Calculated properties

According to HSE06 on r2SCAN geometries, an In atom (bonded to 6 O; 2.71 Å from the defect) at interstitial H (charge +1; as a hydroxyl; nearest metals Zn at 2.4 Å, In at 2.7 Å, In at 2.9 Å, Zn at 2.9 Å and In at 2.9 Å) in non-crystalline InGaZnO4 (remark: such values missed their lab check, which had only other elements; a learned potential made the glass; includes a lasting rearrangement of the glass) has a QCC C_Q for In-115 of -223 MHz.